First-principles data

A B atom occupying a C lattice site (B_{C}) in rhombohedral Sc2C3O9 (space group R-3c) was studied in derived from HSE06, and from the study of a defect (r²SCAN, against HSE06's band edges, with one trapped carrier's self-interaction removed), where its impurity acceptor level depth, measured from the closest band edge equals 1.81 eV.

Na on Cd's site in PbCd3Si2O9 (space group P21/c) was studied in derived from HSE06, and from the study of a defect (r²SCAN, against HSE06's band edges, with one trapped carrier's self-interaction removed), where its impurity acceptor level depth, measured from the closest band edge equals 1.04 eV.

Within derived from HSE06, and from the study of a defect (r²SCAN+rVV10, against HSE06's band edges, with one trapped carrier's self-interaction removed), a Sb atom occupying a Te lattice site (Sb_{Te}) in triclinic TeSe3O (space group P1) is found to have an impurity acceptor level depth, measured from the closest band edge of 0.11 eV.

Within derived from HSE06, and from the study of a defect (r²SCAN, against HSE06's band edges), a B atom occupying a Si lattice site (B_{Si}) in tetragonal SiTe2 (space group I-42d) is found to have an impurity acceptor level depth, measured from the closest band edge of 1.01 eV.

P on S's site in K2S (space group Amm2) was studied in derived from HSE06, and from the study of a defect (r²SCAN+rVV10, against HSE06's band edges), where its impurity acceptor level depth, measured from the closest band edge equals 1.42 eV.

Within derived from HSE06, and from the study of a defect (r²SCAN, against HSE06's band edges), a Ge atom occupying an As lattice site (Ge_{As}) in rhombohedral Ta2Cs3As4O12Cl (space group R-3m) is found to have an impurity acceptor level depth, measured from the closest band edge of 1.71 eV.

Within derived from HSE06, and from the study of a defect (r²SCAN, against HSE06's band edges, with one trapped carrier's self-interaction removed), a Ge atom occupying an As lattice site (Ge_{As}) in monoclinic LaAsN2 (space group P21/c) is found to have an impurity acceptor level depth, measured from the closest band edge of 0.71 eV.

A Si atom occupying a vanadium lattice site (Si_{V}) in m-VLaO4 was studied in derived from HSE06, and from the study of a defect (r²SCAN, against HSE06's band edges, with one trapped carrier's self-interaction removed), where its impurity acceptor level depth, measured from the closest band edge equals 1.51 eV.

Na on Sr's site in Sr12Ga8Al6O32Te (space group I-4) was studied in derived from HSE06, and from the study of a defect (r²SCAN, against HSE06's band edges, with one trapped carrier's self-interaction removed), where its impurity acceptor level depth, measured from the closest band edge equals 1.11 eV.

A Sr atom occupying an Ac lattice site (Sr_{Ac}) in tetragonal MgAc2O4 (space group I4/mmm) was studied in derived from HSE06, and from the study of a defect (r²SCAN, against HSE06's band edges, with one trapped carrier's self-interaction removed), where its impurity acceptor level depth, measured from the closest band edge equals 0.52 eV.

Within derived from HSE06, and from the study of a defect (r²SCAN, against HSE06's band edges), a B atom occupying a Si lattice site (B_{Si}) in triclinic Al3Ga8Ca12Si12AsN36 (space group P1) is found to have an impurity acceptor level depth, measured from the closest band edge of 1.80 eV.

Within derived from HSE06, and from the study of a defect (r²SCAN+rVV10, against HSE06's band edges), a B atom occupying a Si lattice site (B_{Si}) in monoclinic RbCsSiTe3 (space group C2/m) is found to have an impurity acceptor level depth, measured from the closest band edge of 0.79 eV.